At the B3LYP-D4/C-PCM with no outer waters level, [Mg(C6H4O2)(OH)(H2O)2]⁻ in aqueous solution (trigonal bipyramidal, singlet, ligand bound by 2 phenolic O; ligand, in any protonation state: catecholate) shows a O-H bond length of the most positive H of 0.970 Å, a zero-point energy of 383.5 kJ/mol and a coordination number of Mg of 5.
According to DFT-HSE06, Co_Al in alpha-Al2O3 (charge -1, spin 3/2, about C3 symmetry, nucleus: Al with 6 O at 1.81 to 1.98 Å, 3.57 Å from the atom with the most spin, mean of 3 alike) (remark: the isotropic part lacks core polarization) has a principal ²⁷Al hyperfine value (smallest in size) of 0.02 MHz, a principal ²⁷Al hyperfine value (middle in size) of 0.20 MHz and a principal ²⁷Al hyperfine value (largest in size) of 1.40 MHz.
According to LAK on r2SCAN geometries, an O atom (bonded to 2 In and 1 Zn; 3.79 Å from the defect) at interstitial H (charge -1; as a hydroxyl; nearest metals Zn at 2.5 Å, Zn at 2.6 Å, Zn at 2.7 Å, Zn at 2.7 Å and In at 2.9 Å) in a-InZnO (In:Zn = 1:3) (remark: such values missed their lab check; a learned potential made the glass; it may ionize in a larger cell; metals trap two of the electrons, and in HSE06 such forms are almost never as stable as charge +1; includes a lasting rearrangement of the glass) has a quadrupole coupling C_Q of ¹⁷O of 4.31 MHz.
According to optB86b-vdW on r2SCAN geometries, vacancy-mediated migration of Zr in Si2W in I4/mmm (substitutional on the W site, paired with a W vacancy, chemical potentials limited by the elemental phases or spontaneous vacancy formation, competing compounds neglected) (remark: the same calculation in r2SCAN missed its lab check; may not be converged with the cell's size; an upper bound; diffusion in real samples may be far faster) has an activation energy of diffusion with equilibrium vacancies (W-rich) of 9.38 eV and an activation energy of diffusion with equilibrium vacancies (Si-rich) of 8.46 eV.
According to DFT-PBEsol, H diffusion along the coincidence interface of Ru(0001) with Ta-terminated WC-type TaN(0001) (matched at 16:13 surface cells, rotated by 13.9°, TaN strained by 2.2% and 2.2%) (remark: the same calculation in r2SCAN missed its lab check; an idealized interface) has a segregation energy from its most stable site in bulk Ru (negative if bound) of -0.43 eV.
At the DFT-HSE06 level, Ag_Si in β-N4Si3 in P6_3/m (charge -2, spin 1/2, about Cs symmetry, nucleus: N with 2 Si at 1.65 Å and 1 Ag at 2.05 Å, 2.05 Å from the atom with the most spin) shows a net p spin on the atom (in its PAW sphere) of 0.063 electrons.
At the harmonic transition-state theory on RPBE//rev-vdW-DF2 level, the dissociation of adsorbed (CH3)2NNH2 into adsorbed CH3N(CH2)NH2 and H on PF3-precovered Rh(111) (3.0 PF3 per nm²) (lateral cell area: 1.01 nm²) (remark: the barrier may be too high, as the path starts above the reactants' lowest state; the layer rearranges into a higher form than its reference, and a lower one may exist; any barrier to entering the layer is left out; may be too fast, as any rise to the separated fragments isn't counted) shows a log10 of the reaction probability per collision from the gas (300 °C, if the layer doesn't block it) of -13.0.
At the HISS level, V_Ga + 2 H near the Al2O3/GaN(0001) interface (Ga-face GaN(0001)/Al2O3, interface no. 1, 3.4 Å on the GaN side) (remark: one site in one model; shallow levels aren't counted; includes a wider rearrangement of the stack) shows a stable charge with the Fermi level at the VBM of GaN of 5 e and a stable charge with the Fermi level at the CBM of GaN of -1 e.
According to PBE0-D3(BJ)/SMD//B3LYP-D4, the breaking of the Ti-O bond in a cluster model of TiO2, Ti(OH)F2-OTi(OH)3, by aqueous H2O2 along a pathway that preserves the latter's O-O bond (3 additional explicit waters, etchant concentration 1 mol/L, via initial coordination of the entering group to the metal) (remark: this method missed its lab check; the change with temperature is unreliable; the metal has fewer neighbors than in many solids, so may react far more easily than its film; the metal may hold too few waters; ωB97M-V's barriers on metals are below measured ones; forms with a further bridge, which can be much lower, were left out) has a log10 of the Eyring rate per bond in s⁻¹ (80 °C, 1 mol/L of etchant) of 6.3.
At the DFT-HSE06 level, the N_i-Sc_Ga complex in wurtzite GaN in P6_3mc (charge +2, spin 1/2, about Cs symmetry, nucleus: Sc with 6 N at 2.02 to 2.40 Å, part of the defect, 2.36 Å from the atom with the most spin) shows a net spin on the atom (in its Voronoi cell) of 0.021 electrons, a net s spin on the atom (in its PAW sphere) of -0.001 electrons, a net p spin on the atom (in its PAW sphere) of -0.001 electrons and a net d spin on the atom (in its PAW sphere) of 0.017 electrons.
At the r2SCAN+rVV10 level, a shorted capacitor of polar (Pca21) Hf0.5Zr0.5O2 (001) between Ta-ended TaN(111) electrodes (8 cation planes thick, ordered alloy, rock-salt TaN strained to fit the film, abrupt single-domain model, polarization counted from cubic fluorite, with 1/2 O removed and 1/2 F added for each outermost cation at its top interface, polarized toward the top interface) (remark: not checked against measurements; an electrode reconstructed) shows an out-of-plane zero-field polarization of the structure in the film's middle (counted from cubic fluorite) of 61.4 μC/cm², an electric displacement field in the film's middle of 63.3 μC/cm² and an out-of-plane strain in the film's middle (relative to the bulk at the same in-plane lattice) of -0.4 %.
According to DFT-HSE06, H_F in orthorhombic F3Y (Wyckoff site 8d, coordinated by 3 Y and 8 F at an average distance of 2.55 Å, chemical potentials fixed at their pure-element values) (remark: not checked against measurements) has a formation energy with Fermi level at valence band top (charge -4) of 43.54 eV.
According to r2SCAN+rVV10, the reaction OH* + tBuOH → OtBu* + H2O (surface group's replacement) on hydroxylated bixbyite In2O3(111), with 3.4 bridging OH per nm² (1.78 nm² cell) (remark: not checked against measurements) has an adsorption energy before reaction (negative if bound) of -1.36 eV.
At the optB88-vdW//rev-vdW-DF2 level, the reaction HN(CH3)2* → N(CH3)2* + H* on Al-terminated γ-TiAl(110) precovered with 8.8 C per nm² (lateral cell area: 1.37 nm²) (remark: not checked against measurements; the surface itself rearranges; the layer rearranges into a lower form than its reference; an adsorbed state may be short-lived; the layer has a lower arrangement that the search missed; may include a further rebuilding of the surface; the layer is metastable) shows a reaction energy (each species adsorbed separately) of -1.07 eV.
According to r2SCAN+rVV10, the reaction Si-Si + H2S → Si-SH + H-Si of one molecule with one Si-Si bond in hydrogenated amorphous silicon, with 10% H (modelled as H12Si108) (at one 2.41 Å bond picked as typical, with the attacked Si bonded to 4 Si, and the leaving Si to 4 Si at angles of 90°, 107° and 118° to the bond) (remark: barely checked against measurements; a learned potential made the glass; probably about 0.2 eV too low, to judge by coupled cluster on molecules) has an activation barrier (from the molecule's lowest state beside the bond) of 1.22 eV.
According to DFT-r2SCAN, the H_i-Ge_Al complex in wurtzite AlN in P6_3mc (charge 0, Cs symmetry, local vibrational mode: the highest of 3, mainly a stretch of Ge-H) has a share of the mode's kinetic energy (on the defect's H) of 0.97 and an angle of the motion from the c axis (for the defect's H) of 81 degrees.
According to HSE06 (relaxed in HSE06) + transition-state theory with r2SCAN prefactors, interstitial H in amorphous In-Al-Zn oxide (In:Al:Zn = 3:1:2) (154-atom sample no. 3) (remark: a learned potential made the glass; the activation energy is too high, to judge by measurements on In-Ga-Zn oxides) has a log10 of the defect's diffusivity in cm²/s (charge +1, at 100 °C) of -20.1, a log10 of the defect's diffusivity in cm²/s (charge +1, at 200 °C) of -16.1, a log10 of the defect's diffusivity in cm²/s (charge +1, at 300 °C) of -13.4 and a log10 of the defect's diffusivity in cm²/s (charge +1, at 400 °C) of -11.5.
At the r2SCAN on r2SCAN+rVV10 geometries level, a surface Si atom (bonded to 3 Si, and to Mn of the adsorbate; 0.1 Å above the adsorbate-free surface's top heavy atom) beside the adsorbed product of the step Si-H* + Mn(EtCp)2 → Si-Mn(EtCp)* + EtCpH on hydrogen-passivated Si(100)-2×1 surface with a single H on every dimer atom (adsorbate coverage of 0.85 per nm²) (remark: the product may have lower forms) shows a Bader charge of Si (ground state) of -0.16 e and a Bader charge of Si (with the core hole, counting its charge) of -1.36 e.
According to DFT-r2SCAN, an unsupported nanowire of diameter 0.45 nm with its axis along [100], made of PdSi in Pnma (6-atom Pd3Si3 repeat unit) has a share of the bulk's bonds lost in the ideal cut (bonds of up to 2.93 Å) of 52 % and a share of undercoordinated atoms in the ideal cut of 100 %.
According to RPBE on rescaled r2SCAN geometries, the substitutional-interstitial Ti-O pair (Ti on the Co site) in Co in Fm-3m (separated by 1.89 Å, 4 host atoms adjacent to both, 5 Co around O, 108-site supercell) (remark: not checked against measurements) has a binding energy (positive if they attract) of 0.813 eV.
According to DFT-HSE06, CH2 substituting for N in freestanding monolayer h-BN (remark: the same atoms are lower as another defect; the conduction band edge is a weakly bound state; such values missed their lab check) has a transition level below conduction band (+1/0) of 3.09 eV and a transition level below conduction band (0/-1) of 2.98 eV.
At the binary-encounter-Bethe (BEB) theory on G0W0 levels//ωB97X-D3(BJ) level, gaseous Rh(hfac)(cod) (name: (1,5-cyclooctadiene)(hexafluoroacetylacetonato)rhodium) (remark: not checked against measurements) shows a total electron-impact ionization cross section at 50 eV of 41.3 Å², a total electron-impact ionization cross section at 70 eV of 45.3 Å², a total electron-impact ionization cross section at 100 eV of 45.6 Å², a total electron-impact ionization cross section at 200 eV of 38.3 Å², a total electron-impact ionization cross section at 500 eV of 23.6 Å² and a total electron-impact ionization cross section at 1000 eV of 14.6 Å².
At the BEEF-vdW on rev-vdW-DF2 geometries level, an ordered monolayer of C6H6O (R-OH → RO* + H*, R = phenyl, H* on a surface anion) on clean wurtzite ZnO(10-10) slab (packing density 3.98 molecules/nm², 2 per supercell) (remark: not checked against measurements) shows a reaction energy per molecule (from the uncoated surface and the gas, negative if favourable) of -1.43 eV.
At the DFT-r2SCAN level, a C dangling bond (backed by three Si, a C adatom over a second-layer C) with added NH2 near the interface of SiO2 on the polar faces of 4H-SiC (0.4 Å inside the amorphous SiO2 layer from interface 1, which it forms with the Si face ((0001)) of 4H-SiC) (remark: one site in one model; a lower structure may be missing; the passivant also bonds to other atoms; the defect moves or rebonds away from this site; the same calculation in HSE06 missed its lab check) shows a transition level above valence band of 4H-SiC (+2/+1) of 0.57 eV.